| crystal | space group | functional | modulus of elasticity in shear [GPa] | E-modulus [GPa] |
|---|---|---|---|---|
| KY6O6 | I4/mmm | r²SCAN+rVV10 | 21 | 55 |
| Ti9C8 | #148 | r²SCAN | 184 | 435 |
| Ru6PdPt6Au8 | C2/m | r²SCAN | 48 | 135 |
| SnLa2O | #122 | r²SCAN | 19 | 51 |
| YHf2N4 | I-42d | r²SCAN | 75 | 193 |
| Ti4AlC3 | P63/mmc | r²SCAN | 150 | 353 |
| MgZnAlO2(BO3) | Pbam | GGA-PBEsol | 84 | 218 |
| Ba2Ti3VAs4O2 | Cmmm | r²SCAN | 48 | 120 |
| CdZr3Se3S4 | R-3 | r²SCAN+rVV10 | 16 | 43 |
| TiAg4Ge3Te8 | #166 | r²SCAN | 25 | 65 |
| Pt3Sc2Y3 | #193 | r²SCAN | 25 | 68 |
| WSc2O6 | #150 | r²SCAN | 74 | 195 |
| CsLa6Ta11WO40 | P-1 | r²SCAN | 27 | 65 |
| Mg4InV3P16O48 | P-1 | r²SCAN+U | 41 | 101 |
| MgCu2SiTe4 | #82 | r²SCAN+rVV10 | 22 | 58 |
| Ti5Mg2C2N5 | #71 | r²SCAN | 197 | 466 |